{"compound": "amorphous InGaZnO₄ with a low mass density of 5.53 g cm⁻³", "system": "Ga atom (bonded to 5 O at 1.88 to 2.00 Å), defect-free, quenched sample 4", "method": "r2SCAN", "remark": "such values missed their lab check; a learned potential made the glass; the sign means little, as η is near 1", "⁷¹Ga QCC (C_Q) [MHz]": 6.2, "quadrupolar asymmetry parameter η_Q": 0.98}
{"compound": "monoclinic hafnium(IV) oxide", "system": "oxygen self-interstitial (Oᵢ), charge -1, spin 1/2, about C1 symmetry, nucleus: O with 1 O at 2.03 Å and 3 Hf at 2.08 to 2.20 Å, 2.03 Å from the atom with the most spin", "method": "PBEsol on HSE06 geometries", "remark": "this charge is never the stable one", "isotropic part of the ¹⁷O hyperfine tensor [MHz]": -35.0, "axial component of the ¹⁷O hyperfine tensor, (A∥ − A_iso)/2 [MHz]": -60.4, "¹⁷O NQCC [MHz]": -3.81, "Voronoi atomic spin population ρ [electrons]": 0.373}
{"compound": "B20 RhSn", "system": "r2SCAN structure", "method": "r2SCAN + Boltzmann transport with a constant mean free path", "remark": "not checked against measurements", "three-axis average of the transverse orbital MR at a field-mean free path product of 100 T nm [%]": 2.3, "three-axis average of the transverse orbital MR at a field-mean free path product of 1000 T nm [%]": 110, "orbital Δρ/ρ (B ∥ I, three-axis average, Bℓ = 100 T nm) [%]": 0.47, "orbital Δρ/ρ (B ∥ I, three-axis average, Bℓ = 1000 T nm) [%]": 11}
{"compound": "Si-doped ZnO (P63mc, 6.25% of Zn sites substituted, 2.6×10²¹ cm⁻³)", "system": "periodic array of neutral dopants, at the undoped r2SCAN lattice, no spin-orbit coupling", "method": "HSE06 on r2SCAN geometries", "remark": "not checked against measurements", "penetration of the Fermi level into the conduction band of the impurity-free host with as many electrons in a uniform positive background [eV]": 2.627}
{"compound": "cubic InAs (indium monoarsenide)", "space_group": "F4̄3m, No. 216", "system": "shear displacement of 1/6[112̄] across the (111) slip plane, in the glide set, under 2% tensile biaxial strain in the plane", "method": "PBEsol on r2SCAN geometries", "remark": "not checked against measurements", "unstable stacking energy, atoms relaxed only perpendicular to the fault plane [mJ/m²]": 957, "generalized stacking fault energy (GSFE) at the end of the slip path, relaxed only normal to the fault plane [mJ/m²]": 41.3}
{"compound": "borophosphosilicate glass with three B and two P to 14 Si (modelled as Si28B6P4O75)", "system": "reaction Si-O + HF → Si-F + H-O of one molecule with one Si-O bond, at one 1.61 Å bond picked as typical, with the attacked Si bonded to 4 O, and the leaving O to 2 Si at an angle of 150° to the bond", "method": "r2SCAN+rVV10", "remark": "this method missed its lab check on reaction energies; the glass is a bond-switching model", "ΔG_rxn (25 °C, each gas at 1 bar) [eV]": 0.53, "ΔG_rxn (400 °C, each gas at 1 bar) [eV]": 1.07, "ΔG_rxn (900 °C, each gas at 1 bar) [eV]": 1.77}
{"compound": "isolated Co atom on unsupported graphene with a carbon divacancy", "system": "where it lands", "method": "r2SCAN+rVV10", "remark": "the spin state depends on the k-mesh", "atomic moment of cobalt by Hirshfeld analysis [Bohr magnetons]": 1.37, "total magnetic moment [Bohr magnetons]": 1}
{"compound": "fragmentation of an isolated IrCl(PF₃) molecule into IrCl⁻ and PF₃ upon electron attachment", "method": "B2GP-PLYP-D3(BJ)//ωB97X-D3(BJ)", "remark": "not checked against measurements; a ground state's spin is unsure", "reaction threshold energy from thermochemistry at 0 K [eV]": 0.67}
{"compound": "CuAl2", "space_group": "I4/mcm", "system": "W on Al's site", "method": "r2SCAN + defect scattering theory", "remark": "not checked against measurements", "orientationally averaged specific residual resistivity (dilute limit) [μΩ cm per at.%]": 17.8, "specific residual resistivity along the a axis (dilute limit) [μΩ cm per at.%]": 19.1, "residual resistivity increase per at.% of defects along [001], dilute limit [μΩ cm per at.%]": 15.4}
{"compound": "interstitial fluorine in a monoclinic HfO₂(010) stack between TiN(001) electrodes, enriched by 3.7 O per nm²", "system": "10.7 Å from the electrode's outer plane at interface 1, in the monoclinic HfO2, 9.4×10¹³ per cm²", "method": "HSE06", "remark": "one site in one model; only one void was searched; not checked against measurements", "defect formation energy at the electrode Fermi level, referenced to F₂ molecules [eV]": -2.06}
{"compound": "gas-phase electron-impact dissociative ionization Zn(NH₂) + e⁻ → NH₂⁺ + Zn + 2e⁻", "method": "B2GP-PLYP-D3(BJ)//ωB97X-D3(BJ)", "remark": "not checked against measurements", "reaction threshold energy from thermochemistry at 0 K [eV]": 12.11}
{"compound": "platinum cluster containing 5 atoms, supported on molybdenum(110)", "system": "lowest form found, unreacted with the surface", "method": "r2SCAN+rVV10", "remark": "this method missed its lab check", "cluster binding energy per atom vs. separated adatoms on the surface (positive = bound) [eV]": 0.18, "detachment energy of one atom to an isolated adatom [eV]": 0.32, "E_f/atom, referenced to the bulk metal [eV]": -0.74, "E_b/n relative to isolated gas-phase atoms (positive = bound) [eV]": 6.85, "E_3 + E_2 − E_N (adsorbed clusters, N the total number of atoms) [eV]": 0.53}
{"compound": "tetragonal Ru₂Al₃ intermetallic", "space_group": "I4/mmm, No. 139", "system": "atomic site-swapping disorder, long-range order parameter 0.90, where 1 is ordered and 0 random", "method": "PBEsol", "remark": "run without spin, though such a defect may be magnetic", "N(E_F) [states/(eV atom)]": 0.38, "energy per atom relative to the perfect crystal [eV/atom]": 0.083}
{"compound": "NH₂/H-terminated AlN(101̄0) (one NH₂ on each top-layer Al, one H on each top-layer N)", "system": "C atom (in C2H6Al; bonded to 3 H and Al; one of 2 alike) of the adsorbed product of the step N-H* + AlMe3 → N-AlMe2* + CH4, coverage 1.08 per nm²", "method": "r2SCAN+rVV10", "remark": "the product may have lower forms", "min. C-H bond distance [Å]": 1.09, "longest C–H bond length [Å]": 1.10, "internuclear distance of the carbon-aluminum bond [Å]": 2.00, "height h above the top non-H atom of the adsorbate-free slab [Å]": 1.4}
{"compound": "3R-moly disulfide", "space_group": "R3m, No. 160", "system": "molybdenum-site rhenium (Re_Mo)", "method": "r2SCAN+rVV10", "rhenium Bader net charge at a total defect charge of +1 [e]": 1.06, "rhenium Bader net charge at a total defect charge of 0 [e]": 1.05}
{"compound": "the aqueous cleavage of the Al-Sb bond of Al(OH)2(H2O)-SbH2 (a cluster model of AlSb) by H3PO4", "system": "3 further explicit waters, etchant at 1 mol/L, a path on which the metal first binds the new group", "method": "LC-ωPBE-D3(BJ)/SMD//B3LYP-D4", "remark": "this method missed its lab check; includes the metal's uptake of water; the metal may hold too few waters", "free energy of the product complex with respect to the isolated reactants at 25 °C [kJ/mol]": -106.4}
{"compound": "cyclo[C(CH₂CH₃)CH₂CH₂CH₂CH₂CH₂]* on Ru(101̄1)", "method": "rev-vdW-DF2", "Bader charge on the adsorbate (net) [e]": -0.08, "work function change upon adsorption at one adsorbate per 0.93 nm² [eV]": -1.40, "upper end of the adsorbate's harmonic vibrational spectrum [cm-1]": 3008}
{"compound": "gas-phase dissociation TaF4(NHMe) → TaF3(NHMe) + F", "method": "B2GP-PLYP-D3(BJ)//ωB97X-D3(BJ)", "remark": "not checked against measurements", "bond dissociation energy D_0 [eV]": 6.31}
{"compound": "amorphous In-Ga-Zn-O (In:Ga:Zn = 2:2:1)", "system": "Zn atom (bonded to 4 O at 1.99 to 2.10 Å), defect-free, quenched sample 5", "method": "r2SCAN", "remark": "such values missed their lab check; a learned potential made the glass", "⁶⁷Zn quadrupolar coupling constant C_Q [MHz]": -14.6, "quadrupolar asymmetry parameter η_Q": 0.58}
{"compound": "amorphous In-Ga-Zn oxide (In:Ga:Zn = 5:1:6)", "system": "O atom (neighbours Ga at 1.86 Å (which has 3 O), Zn at 1.98 Å (4 O), Zn at 2.19 Å (4 O), In at 2.19 Å (5 O); 2.81 Å from the defect) at an O vacancy (charge +1; the missing O was bonded to 1 In, 1 Ga and 2 Zn; nearest metals Ga at 1.7 Å, Zn at 1.8 Å, Zn at 2.0 Å, In at 2.6 Å and Zn at 3.3 Å)", "method": "r2SCAN", "remark": "a learned potential made the glass; this form is never the stable one in HSE06", "spin-up minus spin-down s-electron count in the atomic PAW sphere [electrons]": 0.003, "n_p↑ − n_p↓ within the atomic PAW sphere [electrons]": 0.045}
{"compound": "B-Ta2O5", "space_group": "C2/c", "system": "Hf on Ta's site", "method": "r2SCAN", "hafnium Bader net charge at a total defect charge of +1 [e]": 2.72, "hafnium Bader net charge at a total defect charge of -1 [e]": 2.74}
{"compound": "GaN (gallium mononitride)", "system": "gallium-site palladium (Pd_Ga), in its lowest form at each charge", "method": "DD-r2SCAN", "remark": "not checked against measurements", "P_min (q = 0), lowest principal value of the elastic dipole tensor P_ij (P > 0 for expansion) [eV]": 7.0, "median of the three elastic dipole tensor eigenvalues for the defect with charge 0 (positive when the crystal tends to expand) [eV]": 7.0, "largest eigenvalue of the defect force-dipole tensor at charge 0 (positive when the defect expands the lattice) [eV]": 7.2}
{"compound": "the reaction AlH(CH3)2Br* → Al(CH3)2Br* + H* on Al-terminated Al3Ti(110)", "method": "RPBE//rev-vdW-DF2", "remark": "the top lies below the separated reactants or products", "forward barrier E_a,fwd, referenced to the adsorbed reactant [eV]": 0.05}
{"compound": "gaseous W(PF3)", "system": "name: (trifluorophosphine)tungsten", "method": "B2GP-PLYP-D3(BJ)//ωB97X-D3(BJ)", "remark": "the singlet is spin-contaminated, so the true gap may differ much; a ground state's spin is unsure", "singlet–quintet electronic energy gap, E(singlet) − E(quintet) [eV]": 0.26}